Simulation summary

rhombohedral Hg<sub>2</sub>MgLi<sub>4</sub>Ge [R3m], (11-20) slab, 9.1 Å thick layer; PBEsol; density of states N(E) averaged over approximately E<sub>F</sub> ± 0.2 eV: 0.266 states/eV per atom
Fe2AlB2 [Cmmm], (100) surface, 5.8 Å film; LDA; density of states N(E) averaged over approximately E<sub>F</sub> ± 0.2 eV: 0.889 states/eV per atom; near-E<sub>F</sub> spin polarization: -6.06 %; largest local spin magnetic moment μ<sub>spin</sub>: 0.761 μ_B
TiSi<sub>2</sub>, film, in (001) orientation,, ~9 Å thick; PW91; density of states N(E) averaged over approximately E<sub>F</sub> ± 0.2 eV: 0.808 states/eV per atom
D022-TiGa3 [I4/mmm], (100) surface, 7.5 Å film; LDA; density of states N(E) averaged over approximately E<sub>F</sub> ± 0.2 eV: 0.743 states/eV per atom